Computed values

Q: What does HSE06 on r²SCAN geometries give for a Ga atom (neighbours O at 1.83, 1.88, 1.89 and 1.90 Å; nearest metal Zn at 2.94 Å; 2.71 Å from the defect) at interstitial H (charge 0; as H on metal; nearest metals Zn at 1.7 Å, Ga at 2.1 Å, Ga at 2.6 Å, Ga at 2.7 Å and Ga at 3.1 Å) in amorphous In-Ga-Zn oxide (In:Ga:Zn = 1:4:1) (remark: a learned potential made the glass; this form is never the stable one in HSE06)?
A: The net s spin on the atom (in its PAW sphere) is -0.001 electrons, the net p spin on the atom (in its PAW sphere) is -0.002 electrons and the net d spin on the atom (in its PAW sphere) is 0.000 electrons.

Task: estimate the r²SCAN result for an O atom (neighbours Ga at 1.86 Å (which has 3 O), Zn at 2.02 Å (4 O), Zn at 2.07 Å (4 O), Zn at 2.10 Å (4 O); 2.69 Å from the defect) at an O vacancy (charge +1; the missing O was bonded to 2 Ga and 1 Zn; nearest metals Ga at 1.8 Å, Ga at 2.0 Å, Zn at 2.6 Å, Zn at 3.0 Å and Zn at 3.4 Å) in gallium zinc oxide (amorphous, 1 Ga per 5 Zn) (remark: a learned potential made the glass; this form is never the stable one in HSE06).
Answer: net s spin on the atom (in its PAW sphere) 0.004 electrons and net p spin on the atom (in its PAW sphere) 0.048 electrons